First-principles data

Task: estimate the GGA-PBEsol result for an atomic Cl adsorbate on the (111)-oriented surface of cubic cobalt [Fm-3m] (Cl in an hcp site at the close-packed B-type step (triangular microfacet) of unreconstructed vicinal (332), coordinated to 1 step-edge Co and 2 terrace Co, terrace width 11.3 Å, one Cl per 7.3 Å of step).
Answer: magnetic moment of Cl 0.1 μB